Simulation summary

| Crystal | Symmetry | System | Theory | Result |
|---|---|---|---|---|
| Ti₃PbO | Pm3̄m | keeping the Ti₃SnO lattice | DFT-r2SCAN | N(E) within ~0.2 eV of E_F 0.695 states/eV per atom; electron spin polarization in an energy window around E_F -3.39 %; maximum site-projected spin moment 0.973 μB |
| LiMgPdSn-type CrFeCoGe | - | +1.6% equibiaxial strain in (001) | HSE12s | calculated electronic band gap 0.00 eV |
| CO₂ | Pnma | - | mTASK | calculated electronic band gap 9.92 eV |
| Ta₂MnCuPt₁₂ | I4/mmm | -1% equibiaxial strain in (001) | PET-OMat-S (machine-learned potential) | energy relative to the unstrained structure 2.676 meV per atom; average in-plane stress (tensile positive) -2.816 GPa |